Relaxed structures from a DFT study of CH2C(CH2)NH adsorbed on Hf/N-terminated HfN(100)

They can include metastable forms and reference structures, such as a clean host or a free molecule. Learned potentials proposed many of the starting structures, and made any amorphous part.

A slab (C3H5Hf40N41), relaxed in rev-vdW-DF2 with the first 40 atoms held:
89
Lattice="10.1277 0 0 0 10.1277 0 0 0 22.5" pbc="T T F"
N 0.01 0 6
Hf 5.074 0 6
N 3.048 1.013 6
Hf 8.112 1.013 6
Hf 1.023 2.026 6
N 6.087 2.026 6
Hf 4.061 3.038 6
N 9.125 3.038 6
N 2.035 4.051 6
Hf 7.099 4.051 6
Hf 0.01 5.064 6
N 5.074 5.064 6
Hf 3.048 6.077 6
N 8.112 6.077 6
N 1.023 7.089 6
Hf 6.087 7.089 6
N 4.061 8.102 6
Hf 9.125 8.102 6
Hf 2.035 9.115 6
N 7.099 9.115 6
Hf 0.01 0 8.265
N 5.074 0 8.265
Hf 3.048 1.013 8.265
N 8.112 1.013 8.265
N 1.023 2.026 8.265
Hf 6.087 2.026 8.265
N 4.061 3.038 8.265
Hf 9.125 3.038 8.265
Hf 2.035 4.051 8.265
N 7.099 4.051 8.265
N 0.01 5.064 8.265
Hf 5.074 5.064 8.265
N 3.048 6.077 8.265
Hf 8.112 6.077 8.265
Hf 1.023 7.089 8.265
N 6.087 7.089 8.265
Hf 4.061 8.102 8.265
N 9.125 8.102 8.265
N 2.035 9.115 8.265
Hf 7.099 9.115 8.265
Hf 5.057 0.005 10.531
Hf 8.116 1.007 10.526
Hf 1.053 2.027 10.527
Hf 4.043 3.052 10.489
Hf 7.079 4.066 10.525
Hf 0.02 5.062 10.524
Hf 3.057 6.059 10.535
Hf 6.077 7.075 10.535
Hf 9.126 8.1 10.534
Hf 2.046 9.129 10.534
N 0.019 0.005 10.559
N 3.054 1.018 10.608
N 6.081 2.029 10.555
N 9.127 3.039 10.561
N 2.033 4.051 10.557
N 5.07 5.061 10.598
N 8.109 6.074 10.559
N 1.032 7.092 10.565
N 4.06 8.098 10.577
N 7.091 9.112 10.563
N 4.062 3.055 12.608
Hf 6.1 2.019 12.696
Hf 9.116 3.032 12.702
Hf 8.11 6.08 12.713
Hf 1.015 7.091 12.71
Hf 4.064 8.099 12.725
Hf 7.109 9.123 12.712
Hf 0.01 10.127 12.713
N 1.018 2.017 12.811
N 7.103 4.044 12.821
Hf 2.001 4.068 12.838
N 10.126 5.068 12.845
N 3.051 6.086 12.839
N 5.08 10.12 12.836
N 8.12 1.01 12.855
Hf 3.082 1.058 12.937
Hf 5.059 5.001 12.92
N 6.078 7.075 12.855
N 9.123 8.101 12.861
N 2.043 9.131 12.853
N 3.711 1.82 14.989
C 3.63 3.172 15.211
C 2.326 3.774 15.181
C 4.808 4.027 15.242
H 4.637 1.464 15.263
H 1.517 3.121 15.53
H 5.744 3.486 15.466
H 2.286 4.784 15.61
H 4.709 4.902 15.902

A slab (C3H5Hf40N41), relaxed in rev-vdW-DF2 with the first 40 atoms held:
89
Lattice="10.1277 0 0 0 10.1277 0 0 0 22.5" pbc="T T F"
N 0.01 0 6
Hf 5.074 0 6
N 3.048 1.013 6
Hf 8.112 1.013 6
Hf 1.023 2.026 6
N 6.087 2.026 6
Hf 4.061 3.038 6
N 9.125 3.038 6
N 2.035 4.051 6
Hf 7.099 4.051 6
Hf 0.01 5.064 6
N 5.074 5.064 6
Hf 3.048 6.077 6
N 8.112 6.077 6
N 1.023 7.089 6
Hf 6.087 7.089 6
N 4.061 8.102 6
Hf 9.125 8.102 6
Hf 2.035 9.115 6
N 7.099 9.115 6
Hf 0.01 0 8.265
N 5.074 0 8.265
Hf 3.048 1.013 8.265
N 8.112 1.013 8.265
N 1.023 2.026 8.265
Hf 6.087 2.026 8.265
N 4.061 3.038 8.265
Hf 9.125 3.038 8.265
Hf 2.035 4.051 8.265
N 7.099 4.051 8.265
N 0.01 5.064 8.265
Hf 5.074 5.064 8.265
N 3.048 6.077 8.265
Hf 8.112 6.077 8.265
Hf 1.023 7.089 8.265
N 6.087 7.089 8.265
Hf 4.061 8.102 8.265
N 9.125 8.102 8.265
N 2.035 9.115 8.265
Hf 7.099 9.115 8.265
Hf 5.073 0.017 10.529
Hf 8.106 1.016 10.53
Hf 1.043 2.032 10.534
Hf 4.067 3.025 10.475
Hf 7.08 4.048 10.532
Hf 0.019 5.061 10.531
Hf 3.051 6.061 10.52
Hf 6.082 7.082 10.534
Hf 9.12 8.106 10.536
Hf 2.037 9.127 10.524
N 0.014 0.009 10.557
N 3.05 1.01 10.572
N 6.091 2.026 10.572
N 9.126 3.04 10.573
N 2.043 4.049 10.608
N 5.068 5.058 10.608
N 8.108 6.071 10.568
N 1.028 7.09 10.565
N 4.057 8.102 10.57
N 7.091 9.118 10.558
N 4.086 2.968 12.562
Hf 9.141 3.046 12.718
Hf 8.095 6.082 12.72
Hf 1.008 7.093 12.712
Hf 4.064 8.108 12.714
Hf 7.104 9.117 12.712
Hf 0.006 10.125 12.708
Hf 3.046 1.025 12.848
N 1.018 2.04 12.821
Hf 6.087 2.034 12.848
N 7.101 4.063 12.82
N 3.031 6.128 12.785
N 2.035 9.124 12.845
N 5.075 10.123 12.847
N 8.113 1.02 12.854
Hf 2.102 4.068 12.854
Hf 5.013 5.036 12.854
N 0.023 5.063 12.859
N 6.073 7.078 12.861
N 9.121 8.103 12.866
N 3.697 4.132 14.677
C 4.134 2.821 15.112
C 3.169 1.782 15.218
C 5.529 2.567 15.217
H 2.137 2.101 15.401
H 6.164 3.441 15.401
H 3.501 4.714 15.502
H 3.477 0.896 15.789
H 5.814 1.673 15.788

A slab (C3H5Hf40N41), relaxed in rev-vdW-DF2 with the first 40 atoms held:
89
Lattice="10.1277 0 0 0 10.1277 0 0 0 22.5" pbc="T T F"
N 0.01 0 6
Hf 5.074 0 6
N 3.048 1.013 6
Hf 8.112 1.013 6
Hf 1.023 2.026 6
N 6.087 2.026 6
Hf 4.061 3.038 6
N 9.125 3.038 6
N 2.035 4.051 6
Hf 7.099 4.051 6
Hf 0.01 5.064 6
N 5.074 5.064 6
Hf 3.048 6.077 6
N 8.112 6.077 6
N 1.023 7.089 6
Hf 6.087 7.089 6
N 4.061 8.102 6
Hf 9.125 8.102 6
Hf 2.035 9.115 6
N 7.099 9.115 6
Hf 0.01 0 8.265
N 5.074 0 8.265
Hf 3.048 1.013 8.265
N 8.112 1.013 8.265
N 1.023 2.026 8.265
Hf 6.087 2.026 8.265
N 4.061 3.038 8.265
Hf 9.125 3.038 8.265
Hf 2.035 4.051 8.265
N 7.099 4.051 8.265
N 0.01 5.064 8.265
Hf 5.074 5.064 8.265
N 3.048 6.077 8.265
Hf 8.112 6.077 8.265
Hf 1.023 7.089 8.265
N 6.087 7.089 8.265
Hf 4.061 8.102 8.265
N 9.125 8.102 8.265
N 2.035 9.115 8.265
Hf 7.099 9.115 8.265
Hf 8.099 0.991 10.525
Hf 1.028 2.031 10.527
Hf 4.062 3.038 10.533
Hf 7.103 4.062 10.523
Hf 0.006 5.092 10.529
Hf 3.033 6.087 10.534
Hf 6.105 7.099 10.527
Hf 9.114 8.082 10.497
Hf 2.031 9.101 10.53
Hf 5.089 10.118 10.533
N 3.052 1.005 10.557
N 6.09 2.024 10.561
N 9.123 3.04 10.561
N 2.029 4.062 10.562
N 5.071 5.072 10.562
N 8.111 6.073 10.574
N 1.017 7.095 10.596
N 4.067 8.101 10.572
N 7.104 9.109 10.593
N 0.007 10.122 10.555
N 9.136 8.104 12.632
Hf 0.022 0.018 12.696
Hf 3.042 1.02 12.707
Hf 6.082 2.021 12.714
Hf 9.132 3.026 12.7
Hf 2.038 4.051 12.714
Hf 5.063 5.056 12.707
Hf 4.063 8.105 12.719
N 8.119 1.012 12.83
N 7.091 4.04 12.836
N 0.014 5.059 12.815
N 6.069 7.09 12.814
N 2.042 9.126 12.832
N 1.026 2.034 12.858
N 4.062 3.036 12.861
Hf 8.069 6.043 12.875
N 3.033 6.086 12.858
Hf 0.987 7.137 12.898
Hf 7.154 9.095 12.906
N 5.087 10.118 12.858
N 8.342 6.285 15.047
C 8.905 7.52 15.227
C 8.004 8.663 15.178
H 9.038 5.567 15.293
C 0.221 7.627 15.263
H 8.458 9.586 15.57
H 7.062 8.442 15.703
H 0.617 8.571 15.665
H 0.707 6.765 15.751

A slab (C3H5Hf40N41), relaxed in rev-vdW-DF2 with the first 40 atoms held:
89
Lattice="10.1277 0 0 0 10.1277 0 0 0 22.5" pbc="T T F"
N 0.01 0 6
Hf 5.074 0 6
N 3.048 1.013 6
Hf 8.112 1.013 6
Hf 1.023 2.026 6
N 6.087 2.026 6
Hf 4.061 3.038 6
N 9.125 3.038 6
N 2.035 4.051 6
Hf 7.099 4.051 6
Hf 0.01 5.064 6
N 5.074 5.064 6
Hf 3.048 6.077 6
N 8.112 6.077 6
N 1.023 7.089 6
Hf 6.087 7.089 6
N 4.061 8.102 6
Hf 9.125 8.102 6
Hf 2.035 9.115 6
N 7.099 9.115 6
Hf 0.01 0 8.265
N 5.074 0 8.265
Hf 3.048 1.013 8.265
N 8.112 1.013 8.265
N 1.023 2.026 8.265
Hf 6.087 2.026 8.265
N 4.061 3.038 8.265
Hf 9.125 3.038 8.265
Hf 2.035 4.051 8.265
N 7.099 4.051 8.265
N 0.01 5.064 8.265
Hf 5.074 5.064 8.265
N 3.048 6.077 8.265
Hf 8.112 6.077 8.265
Hf 1.023 7.089 8.265
N 6.087 7.089 8.265
Hf 4.061 8.102 8.265
N 9.125 8.102 8.265
N 2.035 9.115 8.265
Hf 7.099 9.115 8.265
Hf 8.112 1.011 10.533
Hf 1.034 2.041 10.536
Hf 4.045 3.041 10.53
Hf 7.105 4.044 10.526
Hf 0.039 5.067 10.531
Hf 3.031 6.085 10.492
Hf 6.066 7.101 10.519
Hf 9.135 8.098 10.526
Hf 2.044 9.097 10.53
Hf 5.063 10.112 10.536
N 0.019 0.002 10.564
N 3.047 1.007 10.574
N 6.078 2.022 10.561
N 9.135 3.044 10.559
N 2.043 4.058 10.594
N 5.071 5.065 10.558
N 8.11 6.075 10.563
N 1.022 7.091 10.563
N 4.056 8.099 10.606
N 7.097 9.111 10.559
N 3.063 6.08 12.619
Hf 0 0.007 12.707
Hf 3.049 1.015 12.721
Hf 6.097 2.03 12.71
Hf 9.128 3.038 12.715
Hf 5.091 5.045 12.7
Hf 8.105 6.07 12.705
Hf 7.098 9.117 12.712
N 4.069 3.029 12.83
N 0.009 5.061 12.828
Hf 0.967 7.107 12.837
N 6.086 7.082 12.814
N 9.109 8.109 12.841
N 2.031 9.13 12.812
N 8.111 1.011 12.861
N 1.034 2.04 12.86
N 7.107 4.046 12.859
Hf 2.074 4.105 12.91
Hf 4.044 8.024 12.939
N 5.063 10.107 12.86
N 3.557 7.32 15.013
C 2.645 5.008 15.134
C 2.476 6.463 15.197
C 1.167 7.014 15.29
H 3.678 4.71 15.385
H 3.317 8.206 15.483
H 1.095 8.067 15.589
H 0.376 6.375 15.697
H 1.952 4.498 15.823

A slab (C3H5Hf40N41), relaxed in rev-vdW-DF2 with the first 40 atoms held:
89
Lattice="10.1277 0 0 0 10.1277 0 0 0 22.5" pbc="T T F"
N 0.01 0 6
Hf 5.074 0 6
N 3.048 1.013 6
Hf 8.112 1.013 6
Hf 1.023 2.026 6
N 6.087 2.026 6
Hf 4.061 3.038 6
N 9.125 3.038 6
N 2.035 4.051 6
Hf 7.099 4.051 6
Hf 0.01 5.064 6
N 5.074 5.064 6
Hf 3.048 6.077 6
N 8.112 6.077 6
N 1.023 7.089 6
Hf 6.087 7.089 6
N 4.061 8.102 6
Hf 9.125 8.102 6
Hf 2.035 9.115 6
N 7.099 9.115 6
Hf 0.01 0 8.265
N 5.074 0 8.265
Hf 3.048 1.013 8.265
N 8.112 1.013 8.265
N 1.023 2.026 8.265
Hf 6.087 2.026 8.265
N 4.061 3.038 8.265
Hf 9.125 3.038 8.265
Hf 2.035 4.051 8.265
N 7.099 4.051 8.265
N 0.01 5.064 8.265
Hf 5.074 5.064 8.265
N 3.048 6.077 8.265
Hf 8.112 6.077 8.265
Hf 1.023 7.089 8.265
N 6.087 7.089 8.265
Hf 4.061 8.102 8.265
N 9.125 8.102 8.265
N 2.035 9.115 8.265
Hf 7.099 9.115 8.265
Hf 5.076 0.002 10.535
Hf 8.116 1.023 10.524
Hf 1.022 2.053 10.53
Hf 4.045 3.048 10.534
Hf 7.119 4.061 10.533
Hf 0.004 5.042 10.489
Hf 3.044 6.061 10.529
Hf 6.102 7.08 10.532
Hf 9.111 8.08 10.527
Hf 2.04 9.121 10.527
N 0.009 -0.001 10.564
N 3.043 1.023 10.56
N 6.086 2.036 10.563
N 9.124 3.036 10.558
N 2.033 4.056 10.598
N 5.079 5.062 10.573
N 8.117 6.071 10.608
N 1.02 7.085 10.556
N 4.065 8.095 10.562
N 7.103 9.113 10.56
N 0.021 5.051 12.609
Hf 3.05 1.016 12.716
Hf 6.084 2.019 12.707
Hf 5.074 5.066 12.72
Hf 1.033 7.102 12.696
Hf 4.053 8.111 12.71
Hf 7.096 9.115 12.713
Hf 0.017 10.12 12.708
N 8.107 1.003 12.844
N 1.025 2.025 12.833
Hf 9.108 3.004 12.838
N 7.083 4.057 12.815
N 3.056 6.087 12.827
N 9.129 8.105 12.83
N 5.075 -0.001 12.862
N 4.047 3.049 12.857
Hf 1.987 4.093 12.917
Hf 8.167 6.061 12.939
N 6.102 7.079 12.851
N 2.039 9.123 12.857
N 9.127 5.832 14.99
C 9.19 3.438 15.182
C 1.201 4.723 15.242
C 9.873 4.701 15.212
H 9.653 6.671 15.265
H 8.152 3.479 15.532
H 1.627 5.718 15.459
H 9.761 2.606 15.614
H 1.646 3.964 15.904
